Calculated properties

formula, symmetry, case, theory, calculated Eg [eV]
Nb₃Te₂, I4/mmm, biaxially strained by -2% in the (001) plane, HSE06+D3(BJ), 0.00